DFT results

The C_Fe–Fe_C double antisite in η-diiron carbide (charge: 0) was studied in DFT (r2SCAN) (remark: ends as another defect, in which an exchanged atom lies far from the site that it was given), where its energy to exchange two nearby atoms equals 4.08 eV.